When Ba4ScRe2O12 (R-3m) is calculated with DFT (r2SCAN), the volume is 14.0 Å³/atom.

We ran DFT (r2SCAN) on Hf2Ta3Ru (P63/mmc) and found that its volume is 18.9 Å³/atom.

We ran DFT (r2SCAN) on MgAg4Sn (C2/m) and found that its volume is 18.5 Å³/atom.

When Ba2Au3Ga4Ge (P-4m2) is calculated with DFT (r2SCAN), the volume is 22.7 Å³/atom.